Relaxed structures from a DFT study of an O vacancy near the interface of SiO2 on the polar faces of Al0.25Ga0.75N

They can include metastable forms and reference structures, such as a clean host or a free molecule. Learned potentials proposed many of the starting structures, and made any amorphous part.

A periodic cell (Al20Ga59H6N75O72Si33, charge +1, net moment 1 μB), relaxed in r2SCAN:
265
Lattice="11.4786 0 0 -0.4415 11.4701 0 0.8757 -0.6175 24.9292" pbc="T T T"
N 8.502 7.191 0.491
N 2.302 8.845 0.45
N 4.631 11.075 0.591
N 9.411 4.162 0.699
N 3.302 5.722 0.733
N 0.166 6.449 0.724
N 5.43 7.942 0.69
N 6.249 4.902 0.758
N 7.793 10.335 0.836
N 1.884 0.418 0.877
N 10.379 1.135 0.936
N 7.233 1.91 0.88
N 1.04 3.397 0.869
N 10.762 9.577 0.852
N 4.142 2.704 0.971
Ga 10.3 7.723 1.238
Ga 4.1 9.31 1.218
Ga 3.751 0.855 1.322
Ga 8.039 5.417 1.26
Ga 1.928 7.039 1.277
Ga 7.225 8.527 1.311
Al 1.06 10.071 1.298
Ga 6.799 0.091 1.36
Ga 9.022 2.396 1.421
Ga 2.793 3.981 1.444
Ga 11.16 4.702 1.36
Al 5.027 6.184 1.385
Al 0.598 1.658 1.475
Ga 5.92 3.177 1.514
Al 9.489 10.862 1.451
N 10.28 7.733 3.218
N 4.113 9.237 3.226
N 1.107 9.995 3.216
N 6.781 0.097 3.315
N 3.731 0.861 3.298
N 0.631 1.649 3.342
N 11.177 4.695 3.31
N 8.042 5.456 3.253
N 5.015 6.229 3.288
N 1.981 7.024 3.264
N 7.165 8.497 3.262
N 9.449 10.808 3.326
N 8.984 2.409 3.37
N 5.919 3.211 3.429
N 2.815 4.003 3.383
Ga 1.958 0.338 3.897
Ga 9.395 4.216 3.939
Al 6.325 4.985 3.929
Al 3.27 5.76 3.915
Ga 0.172 6.496 3.877
Ga 8.52 7.233 3.893
Al 5.429 8.001 3.874
Al 2.391 8.771 3.891
Ga 10.786 9.512 3.873
Ga 7.667 10.282 3.93
Ga 4.578 11.027 3.929
Ga 10.333 1.132 3.958
Ga 7.219 1.88 3.985
Ga 4.132 2.655 3.959
Ga 1.04 3.438 3.967
N 6.327 4.98 5.829
N 3.24 5.771 5.82
N 8.524 7.256 5.846
N 5.416 8.041 5.792
N 2.411 8.752 5.819
N 10.775 9.525 5.822
N 1.949 0.353 5.851
N 10.332 1.124 5.908
N 7.204 1.846 5.932
N 4.127 2.646 5.906
N 1.007 3.445 5.912
N 9.444 4.217 5.898
N 0.194 6.467 5.853
N 7.63 10.319 5.89
N 4.603 11.016 5.9
Al 11.192 4.717 6.44
Al 1.935 7.001 6.428
Al 6.766 0.088 6.496
Ga 3.713 0.839 6.514
Ga 0.634 1.621 6.506
Ga 8.988 2.402 6.487
Ga 5.904 3.196 6.502
Ga 2.808 3.972 6.451
Ga 8.078 5.481 6.514
Ga 5.017 6.261 6.509
Ga 10.301 7.754 6.46
Ga 7.18 8.514 6.506
Al 4.142 9.267 6.476
Ga 1.059 10.037 6.463
Ga 9.434 10.784 6.472
N 11.194 4.696 8.326
N 1.937 6.98 8.333
N 6.756 0.107 8.393
N 8.982 2.384 8.447
N 2.849 3.936 8.39
N 10.263 7.777 8.403
N 4.174 9.247 8.398
N 1.057 10.104 8.414
N 9.438 10.777 8.417
N 3.688 0.877 8.492
N 0.674 1.576 8.508
N 5.87 3.23 8.47
N 8.032 5.457 8.473
N 5.07 6.252 8.508
N 7.136 8.485 8.47
Ga 0.123 6.503 8.932
Ga 10.318 1.08 8.99
Ga 7.174 1.887 9.021
Al 4.124 2.676 8.973
Ga 1.07 3.452 8.966
Ga 9.427 4.215 8.973
Ga 3.284 5.713 9.038
Ga 2.361 8.791 8.96
Ga 7.651 10.283 9.034
Al 1.99 0.317 9.09
Al 6.324 4.96 9.149
Ga 8.51 7.253 9.124
Ga 10.784 9.532 9.109
Ga 4.588 11.033 9.101
Al 5.422 8.017 9.161
N 4.1 2.723 10.819
N 1.052 3.396 10.914
N 9.456 4.146 10.904
N 0.151 6.516 10.858
N 2.288 8.75 10.872
N 7.661 10.294 10.925
N 10.346 1.176 11.004
N 7.26 1.896 11.012
N 3.204 5.756 11.03
N 10.801 9.549 11.037
N 1.976 0.384 11.11
N 6.325 4.929 11.124
N 8.512 7.232 11.08
N 5.327 8.075 11.135
N 4.569 11.018 11.13
Al 0.628 1.647 11.206
Al 9.009 2.409 11.236
Al 1.871 7.007 11.173
Ga 11.236 4.723 11.448
Ga 3.824 0.992 11.565
Ga 5.833 3.086 11.596
Ga 6.854 0.085 11.697
Ga 2.786 3.939 11.662
Ga 8.162 5.416 11.704
Ga 10.314 7.767 11.741
Ga 7.193 8.561 11.693
Al 3.897 9.302 11.664
Ga 9.424 10.789 11.712
Ga 4.979 6.242 11.805
Ga 1.014 10.067 11.916
O 5.159 1.875 13.04
O 2.716 9.485 13.135
H 2.804 3.777 13.176
O 11.474 5.011 13.208
H 10.48 7.735 13.273
O 7.492 0.086 13.412
O 8.751 5.013 13.386
O 7.379 8.881 13.485
O 4.992 6.111 13.637
O 0.173 10.55 13.66
Si 10.177 4.85 14.125
Si 7.55 10.275 14.269
Si 5.288 2.255 14.632
O 10.254 3.308 14.71
O 6.428 3.437 14.675
Si 3.048 9.304 14.73
O 4.196 10.416 14.822
O 9.119 10.475 14.798
Si 10.677 10.903 14.858
Si 4.257 6.362 15.045
O 3.514 7.801 14.989
O 3.821 2.712 15.11
O 3.08 5.245 15.274
O 10.298 5.979 15.306
O 11.294 0.949 15.401
O 1.265 3.178 15.494
O 5.779 1.101 15.645
O 6.651 10.252 15.631
Si 11.268 2.559 15.732
Si 2.763 3.734 15.771
O 1.899 9.601 15.841
O 7.842 5.468 15.918
Si 5.245 10.98 15.902
Si 7.175 3.97 16.018
Si 9.113 6.44 16.282
O 8.897 8.078 16.307
O 5.225 6.428 16.376
O 10.944 9.866 16.373
O 8.223 2.871 16.559
O 6.014 4.087 17.148
Si 9.452 9.35 17.137
Si 1.002 9.457 17.161
O 10.712 2.801 17.251
O 4.621 10.614 17.341
O 2.955 3.7 17.358
O 8.464 10.575 17.455
Si 5.675 5.576 17.703
O 9.55 6.14 17.802
Si 9.193 2.779 17.86
O 1.01 7.99 17.854
O 1.302 10.612 18.246
O 7.001 6.045 18.553
O 10.066 8.993 18.595
O 8.989 1.406 18.665
Si 3.096 4.563 18.701
O 4.43 5.487 18.716
Si 8.394 -0.076 18.789
O 1.832 5.574 18.812
Si 5.262 -0.416 18.888
O 8.774 3.966 18.893
Si 8.529 5.572 18.922
O 6.819 -0.029 18.984
O 4.399 0.93 19.152
Si 1.377 7.071 19.202
Si 1.592 -0.373 19.822
O 3.232 3.428 19.828
O 4.412 9.773 19.805
O 2.626 7.808 19.907
Si 9.916 9.773 20.04
O 2.027 1.155 20.076
Si 3.5 1.87 20.141
O 8.543 10.602 20.067
O 11.606 6.87 20.231
O 11.092 10.857 20.222
O 8.99 6.22 20.318
Si 3.238 9.086 20.696
O 2.054 10.186 20.789
Si 10.204 7.019 21.032
O 9.916 8.607 21.126
O 4.314 1.936 21.529
O 5.781 -0.229 22.08
O 3.619 8.619 22.202
Si 5.245 1.187 22.604
O 10.146 6.477 22.581
O 5.364 4.198 23.242
O 6.141 8.657 23.165
O 11.493 4.279 23.291
O 1.546 7.322 23.256
O 10.208 1.921 23.392
O 6.456 1.951 23.37
O 8.795 4.117 23.391
O 2.765 4.715 23.351
O 7.416 6.277 23.393
O 1.561 0.883 23.5
O 4.69 6.619 23.549
O 8.761 8.347 23.542
Si 2.705 8.379 23.55
Ga 6.027 10.4 23.522
O 8.217 -0.549 23.552
O 10.352 10.355 23.587
Ga 7.032 3.728 23.74
Ga 1.199 5.576 23.7
Si 8.975 6.762 23.679
O 2.046 9.878 23.656
O 4.141 0.677 23.753
Si 10.221 3.466 23.809
Si 6.161 7.252 23.841
Ga 11.294 0.596 23.883
Si 4.216 5.085 23.859
Si 2.732 -0.044 24.047
Si 8.88 9.871 23.989
H 8.076 1.267 24.783
H 1.944 2.769 24.772
H 11.581 9.053 24.76
H 5.107 2.132 24.887

A periodic cell (Al20Ga59H6N75O72Si33, charge -1, net moment 1 μB), relaxed in r2SCAN:
265
Lattice="11.4786 0 0 -0.4415 11.4701 0 0.8757 -0.6175 24.9292" pbc="T T T"
N 2.269 8.835 0.416
N 8.465 7.175 0.482
N 4.59 11.052 0.562
N 9.37 4.152 0.655
N 6.214 4.888 0.72
N 3.267 5.711 0.691
N 0.128 6.44 0.669
N 5.397 7.922 0.659
N 1.841 0.407 0.839
N 7.191 1.897 0.84
N 1.003 3.389 0.819
N 10.723 9.557 0.811
N 7.75 10.315 0.81
N 10.341 1.131 0.901
N 4.101 2.694 0.934
Ga 8.001 5.4 1.238
Ga 1.888 7.024 1.238
Ga 10.264 7.707 1.212
Ga 4.064 9.288 1.193
Ga 6.76 0.078 1.326
Ga 3.709 0.843 1.284
Ga 11.122 4.694 1.311
Ga 7.187 8.509 1.291
Al 1.019 10.059 1.258
Al 0.56 1.653 1.434
Ga 8.978 2.388 1.38
Ga 2.753 3.971 1.407
Al 4.99 6.166 1.355
Al 9.452 10.85 1.403
Ga 5.879 3.164 1.48
N 7.996 5.442 3.217
N 1.938 7.007 3.22
N 10.239 7.714 3.183
N 7.121 8.479 3.232
N 4.071 9.22 3.189
N 1.065 9.979 3.167
N 6.735 0.086 3.271
N 3.69 0.851 3.254
N 0.591 1.645 3.293
N 8.934 2.404 3.318
N 2.772 3.995 3.336
N 11.133 4.686 3.253
N 4.972 6.212 3.252
N 9.405 10.792 3.272
N 5.872 3.203 3.388
Al 5.385 7.982 3.846
Ga 10.742 9.498 3.831
Ga 1.913 0.325 3.852
Ga 10.285 1.123 3.898
Ga 7.171 1.871 3.947
Ga 4.085 2.65 3.928
Ga 0.995 3.436 3.927
Ga 9.356 4.206 3.904
Al 6.282 4.97 3.908
Al 3.226 5.745 3.888
Ga 0.13 6.476 3.851
Ga 8.477 7.215 3.869
Al 2.345 8.754 3.852
Ga 7.621 10.271 3.888
Ga 4.534 11.016 3.895
N 1.894 0.337 5.79
N 10.271 1.115 5.823
N 9.403 4.212 5.844
N 6.284 4.964 5.8
N 3.193 5.753 5.786
N 0.15 6.446 5.816
N 8.477 7.234 5.813
N 5.369 8.018 5.751
N 2.363 8.731 5.766
N 10.725 9.507 5.768
N 7.572 10.306 5.834
N 7.148 1.836 5.877
N 4.075 2.645 5.864
N 0.957 3.448 5.853
N 4.553 11.002 5.856
Ga 0.568 1.623 6.437
Ga 8.937 2.399 6.438
Ga 2.746 3.959 6.446
Al 11.14 4.697 6.438
Al 1.889 6.983 6.405
Ga 10.259 7.733 6.423
Al 4.092 9.246 6.43
Ga 1.011 10.018 6.416
Ga 9.382 10.781 6.406
Al 6.719 0.086 6.461
Ga 3.654 0.837 6.462
Ga 5.857 3.18 6.488
Ga 8.04 5.453 6.508
Ga 4.969 6.239 6.493
Ga 7.133 8.5 6.467
N 11.134 4.668 8.319
N 1.891 6.965 8.297
N 4.126 9.217 8.333
N 9.373 10.775 8.324
N 6.708 0.111 8.35
N 3.617 0.877 8.416
N 0.59 1.585 8.367
N 8.928 2.39 8.351
N 5.824 3.215 8.442
N 2.781 3.919 8.379
N 10.224 7.749 8.352
N 7.091 8.471 8.419
N 1.002 10.076 8.355
N 7.993 5.423 8.458
N 5.018 6.23 8.48
Ga 10.252 1.099 8.939
Al 4.077 2.669 8.945
Ga 0.083 6.47 8.921
Ga 2.319 8.773 8.944
Al 1.871 0.342 8.986
Ga 7.178 1.9 9.038
Ga 0.993 3.397 9.003
Ga 9.377 4.15 9.037
Ga 3.223 5.696 9.04
Ga 10.703 9.528 9.013
Ga 7.603 10.278 8.967
Ga 4.516 11.016 8.996
Al 6.278 4.941 9.141
Ga 8.47 7.227 9.075
Al 5.381 7.997 9.123
N 10.252 1.113 10.835
N 4.058 2.687 10.798
N 11.595 6.503 10.835
N 1.869 0.379 10.887
N 0.966 3.339 10.936
N 2.3 8.723 10.86
N 10.667 9.547 10.939
N 7.603 10.294 10.873
N 7.245 1.903 10.988
N 9.404 4.081 10.963
N 3.155 5.729 11.03
N 8.479 7.215 11.008
N 4.468 10.992 10.983
N 6.277 4.92 11.104
N 5.33 8.051 11.08
Al 1.83 6.994 11.218
Ga 3.651 0.913 11.296
Ga 6.71 0.107 11.505
Al 0.512 1.568 11.471
Ga 11.18 4.697 11.5
Ga 9.352 10.821 11.485
Ga 5.8 3.068 11.611
Ga 7.179 8.532 11.638
Al 9.019 2.333 11.65
Ga 2.715 3.882 11.656
Ga 8.13 5.403 11.677
Ga 10.267 7.761 11.683
Al 3.929 9.263 11.675
Ga 0.97 10.035 11.713
Ga 4.94 6.227 11.796
O 11.674 1.197 13.127
O 5.256 2.129 13.125
H 2.771 3.751 13.175
O 11.41 5.202 13.232
H 10.444 7.849 13.199
O 6.85 -0.136 13.272
O 3.177 9.273 13.264
O 8.712 5.288 13.396
O 7.569 8.911 13.397
O 4.962 6.204 13.635
O 9.046 11.125 13.554
Si 10.166 1.286 13.747
Si 7.518 10.413 13.963
Si 10.12 5.302 14.181
Si 5.348 2.333 14.721
O 6.459 3.531 14.924
Si 3.214 9.196 14.88
Si 4.283 6.3 15.094
O 3.839 2.643 15.235
O 10.232 4.048 15.196
O 3.125 5.156 15.238
O 10.147 6.594 15.197
O 4.414 10.199 15.215
O 10.508 1.528 15.339
O 3.492 7.681 15.301
O 7.072 10.497 15.524
O 5.865 1.109 15.638
O 1.232 3.176 15.621
Si 2.764 3.691 15.823
O 1.885 9.557 15.782
Si 11.127 2.932 15.919
Si 5.575 11.007 15.955
O 7.913 5.522 16.054
Si 7.269 4.018 16.233
O 5.32 6.305 16.377
Si 9.058 6.667 16.372
O 8.676 8.248 16.609
O 10.922 9.707 16.721
O 8.306 2.91 16.792
Si 1.002 9.424 17.14
O 3.006 3.778 17.405
O 6.166 4.116 17.428
Si 9.486 9.398 17.434
O 10.791 3 17.52
O 5.303 10.685 17.504
Si 5.765 5.639 17.799
O 9.637 6.217 17.822
O 8.57 10.705 17.773
O 1.094 7.976 17.93
Si 9.269 2.91 18.106
O 1.514 10.563 18.209
O 7.071 6.221 18.624
Si 3.194 4.623 18.746
O 4.489 5.606 18.778
O 1.917 5.591 18.942
O 9.919 8.893 18.921
Si 5.549 -0.367 19.038
O 9.124 1.565 18.972
Si 8.608 5.748 18.987
Si 8.572 0.062 19.124
O 8.813 4.138 19.081
O 4.558 0.921 19.151
Si 1.468 7.108 19.268
O 7.015 0.122 19.479
Si 1.767 -0.352 19.728
O 3.424 3.461 19.833
O 4.585 9.769 19.835
O 2.14 1.209 19.929
O 2.709 7.869 19.975
Si 3.619 1.883 20.08
Si 10.062 9.821 20.248
O 11.286 10.86 20.179
O 11.713 6.88 20.326
O 9.056 6.454 20.365
O 8.771 10.763 20.405
Si 3.365 9.15 20.711
O 2.254 10.322 20.786
Si 10.329 7.113 21.118
O 10.21 8.704 21.386
O 4.335 1.916 21.524
O 5.749 -0.263 22.093
O 3.667 8.678 22.247
Si 5.233 1.16 22.604
O 10.193 6.462 22.637
O 6.163 8.624 23.13
O 5.334 4.166 23.214
O 1.558 7.306 23.2
O 8.769 4.101 23.342
O 11.488 4.231 23.261
O 2.738 4.707 23.309
O 6.443 1.925 23.373
O 10.162 1.903 23.353
O 7.411 6.25 23.373
O 8.177 -0.568 23.539
O 1.524 0.878 23.463
O 4.685 6.593 23.504
O 8.738 8.326 23.525
Si 2.686 8.385 23.524
Ga 5.994 10.355 23.516
Ga 1.165 5.568 23.646
O 1.977 9.864 23.632
O 10.314 10.353 23.598
O 4.104 0.66 23.736
Ga 7.009 3.714 23.709
Si 8.967 6.744 23.672
Si 10.191 3.449 23.767
Si 4.189 5.067 23.819
Si 6.151 7.223 23.811
Ga 11.259 0.594 23.853
Si 2.689 -0.057 24.009
Si 8.841 9.853 23.969
H 8.023 1.254 24.744
H 1.909 2.762 24.723
H 11.546 9.029 24.719
H 5.069 2.128 24.852

A periodic cell (Al20Ga59H6N75O72Si33, charge +1, net moment 1 μB), relaxed in r2SCAN:
265
Lattice="11.4786 0 0 -0.4415 11.4701 0 0.8757 -0.6175 24.9292" pbc="T T T"
N 8.486 7.181 0.506
N 2.29 8.847 0.455
N 4.619 11.071 0.592
N 9.395 4.162 0.7
N 3.285 5.726 0.733
N 0.15 6.454 0.718
N 5.415 7.942 0.696
N 6.232 4.901 0.76
N 1.871 0.423 0.872
N 10.366 1.139 0.94
N 7.219 1.912 0.879
N 1.024 3.403 0.861
N 10.747 9.575 0.855
N 7.781 10.334 0.852
N 4.126 2.706 0.96
Ga 10.284 7.723 1.238
Ga 4.087 9.309 1.218
Ga 3.737 0.856 1.306
Ga 11.144 4.709 1.349
Ga 8.023 5.412 1.263
Ga 1.912 7.043 1.272
Ga 7.213 8.525 1.311
Al 1.045 10.075 1.288
Ga 6.787 0.093 1.354
Ga 9.008 2.398 1.415
Ga 2.777 3.984 1.431
Al 5.011 6.184 1.382
Al 9.479 10.865 1.448
Al 0.586 1.664 1.464
Ga 5.903 3.177 1.508
N 10.268 7.742 3.223
N 4.099 9.244 3.228
N 1.094 10.002 3.211
N 6.771 0.106 3.314
N 3.718 0.87 3.288
N 0.618 1.66 3.334
N 11.162 4.708 3.302
N 8.03 5.466 3.258
N 5 6.238 3.286
N 1.965 7.033 3.265
N 7.153 8.503 3.266
N 9.439 10.814 3.326
N 8.97 2.421 3.366
N 5.904 3.22 3.425
N 2.8 4.014 3.369
Ga 1.944 0.345 3.881
Ga 10.318 1.142 3.943
Ga 4.112 2.668 3.942
Ga 1.025 3.452 3.949
Ga 9.384 4.226 3.935
Al 6.311 4.996 3.919
Al 3.254 5.769 3.907
Ga 0.157 6.504 3.874
Ga 8.509 7.243 3.893
Al 5.417 8.009 3.867
Al 2.376 8.781 3.885
Ga 10.777 9.521 3.87
Ga 7.657 10.291 3.921
Ga 4.566 11.038 3.915
Ga 7.207 1.89 3.976
N 1.932 0.364 5.835
N 6.316 5.002 5.819
N 3.225 5.784 5.815
N 5.409 8.055 5.786
N 2.398 8.767 5.82
N 10.769 9.54 5.826
N 10.312 1.138 5.892
N 7.191 1.864 5.928
N 4.105 2.67 5.888
N 0.988 3.466 5.888
N 9.434 4.234 5.899
N 0.179 6.481 5.857
N 8.519 7.276 5.854
N 7.622 10.334 5.888
N 4.592 11.032 5.889
Ga 2.777 3.986 6.447
Al 11.185 4.729 6.446
Al 1.921 7.012 6.42
Al 6.756 0.104 6.479
Ga 3.695 0.862 6.479
Ga 0.615 1.645 6.475
Ga 8.979 2.42 6.48
Ga 5.883 3.218 6.47
Ga 8.067 5.499 6.504
Ga 5.001 6.277 6.497
Ga 10.297 7.771 6.463
Ga 7.169 8.532 6.499
Al 4.134 9.282 6.453
Ga 1.05 10.056 6.463
Ga 9.428 10.803 6.46
N 11.193 4.711 8.336
N 1.926 6.995 8.328
N 6.75 0.125 8.382
N 3.671 0.911 8.443
N 0.648 1.602 8.435
N 8.976 2.411 8.448
N 5.848 3.264 8.432
N 2.806 3.951 8.387
N 10.269 7.806 8.421
N 4.173 9.262 8.375
N 1.059 10.123 8.439
N 9.439 10.799 8.414
N 8.022 5.489 8.465
N 5.053 6.279 8.499
N 7.129 8.516 8.475
Al 4.103 2.705 8.935
Ga 0.122 6.511 8.943
Ga 2.376 8.792 8.922
Ga 10.336 1.11 8.985
Ga 7.149 1.928 8.968
Ga 1.037 3.424 9.024
Ga 9.422 4.249 8.96
Ga 3.268 5.717 9.027
Ga 7.654 10.313 9.013
Ga 4.553 11.065 9.04
Al 1.961 0.393 9.061
Al 6.308 4.985 9.123
Ga 8.508 7.282 9.113
Ga 10.776 9.563 9.102
Al 5.415 8.038 9.152
N 4.075 2.758 10.772
N 9.439 4.176 10.897
N 0.151 6.538 10.875
N 2.358 8.724 10.862
N 7.692 10.336 10.932
N 1.987 0.423 11.012
N 10.291 1.171 10.969
N 7.214 1.95 10.951
N 0.996 3.344 10.967
N 3.199 5.755 11.019
N 4.541 11.053 11.046
Al 8.973 2.436 11.141
N 6.31 4.958 11.085
N 8.526 7.279 11.066
N 5.338 8.107 11.15
N 10.816 9.62 11.116
Al 1.878 6.991 11.194
Ga 6.79 0.141 11.545
Ga 3.804 1.036 11.533
Ga 11.222 4.717 11.483
Al 0.574 1.601 11.59
Ga 5.789 3.126 11.574
Ga 2.748 3.929 11.649
Ga 1.18 10.081 11.595
Ga 9.415 10.864 11.611
Ga 8.136 5.451 11.661
Ga 7.203 8.582 11.686
Al 3.94 9.36 11.67
Ga 4.97 6.244 11.797
Ga 10.323 7.77 11.774
O 5.035 1.943 13.007
O 2.684 9.776 13.119
O 11.815 1.074 13.229
H 2.795 3.797 13.165
O 11.387 5.104 13.232
O 7.17 0.167 13.3
H 10.486 7.835 13.301
O 8.67 5.171 13.359
O 7.474 9.016 13.447
O 5.018 6.009 13.614
O 9.201 11.025 13.737
Si 10.072 5.042 14.144
Si 7.554 10.495 14.06
Si 11.105 0.221 14.392
Si 5.164 2.243 14.623
O 3.301 7.683 14.557
O 6.357 3.371 14.719
Si 3.041 9.264 14.673
O 10.087 3.576 14.863
Si 4.161 6.346 14.941
O 4.454 10.008 14.873
O 3.699 2.706 15.119
O 3.008 5.23 15.222
O 10.175 6.227 15.26
O 5.557 0.991 15.549
O 10.847 1.206 15.649
O 1.125 3.259 15.578
O 6.94 10.532 15.562
Si 2.66 3.752 15.786
O 1.951 9.512 15.84
Si 11.076 2.818 15.894
O 7.758 5.508 15.882
Si 5.374 10.903 15.861
Si 7.079 4.016 16.035
Si 8.989 6.53 16.3
O 5.063 6.58 16.307
O 8.743 8.151 16.439
O 10.971 9.593 16.64
O 8.079 2.932 16.69
O 5.87 4.234 17.093
Si 1.021 9.344 17.18
Si 9.519 9.284 17.328
O 4.869 10.527 17.337
O 10.571 3.124 17.413
O 2.888 3.769 17.363
Si 5.57 5.734 17.638
O 8.634 10.624 17.571
O 9.458 6.103 17.782
O 1.105 7.889 17.925
Si 9.055 2.917 17.997
O 1.472 10.501 18.238
O 6.904 6.206 18.483
Si 3.103 4.576 18.727
O 4.349 5.617 18.675
O 8.969 1.504 18.751
O 9.901 8.822 18.832
Si 8.505 -0.029 18.881
Si 8.405 5.694 18.943
Si 4.947 10.975 18.897
O 8.544 4.073 19.029
O 1.81 5.5 19.015
O 6.927 -0.091 19.088
O 4.502 0.848 19.119
Si 1.387 7.031 19.308
Si 1.704 -0.408 19.763
O 3.416 3.392 19.765
O 4.483 9.689 19.791
O 2.101 1.148 19.952
O 2.612 7.787 20.041
Si 3.59 1.82 20.068
Si 9.961 9.776 20.161
O 8.672 10.732 20.204
O 11.211 10.79 20.167
O 8.895 6.398 20.308
O 11.568 6.868 20.286
Si 3.294 9.084 20.728
O 2.183 10.256 20.814
Si 10.168 7.074 21.065
O 9.995 8.668 21.313
O 4.334 1.882 21.497
O 5.79 -0.257 22.079
O 3.656 8.655 22.258
Si 5.248 1.158 22.593
O 10.099 6.439 22.584
O 6.158 8.64 23.163
O 5.34 4.177 23.25
O 11.482 4.272 23.3
O 1.549 7.32 23.25
O 6.447 1.935 23.37
O 10.19 1.915 23.398
O 8.776 4.105 23.397
O 2.748 4.71 23.353
O 7.397 6.255 23.41
O 1.547 0.888 23.503
O 4.682 6.609 23.548
Ga 6.022 10.379 23.524
O 8.208 -0.558 23.571
O 8.742 8.328 23.587
Si 2.695 8.386 23.558
O 10.343 10.35 23.616
O 4.133 0.654 23.74
Ga 7.015 3.716 23.734
Ga 1.184 5.579 23.688
Si 8.953 6.741 23.694
O 2.004 9.871 23.673
Si 10.205 3.461 23.809
Si 6.149 7.241 23.845
Ga 11.281 0.594 23.883
Si 4.199 5.079 23.857
Si 2.716 -0.048 24.037
Si 8.87 9.86 24.004
H 8.06 1.268 24.781
H 1.926 2.776 24.764
H 11.566 9.053 24.763
H 5.095 2.134 24.875
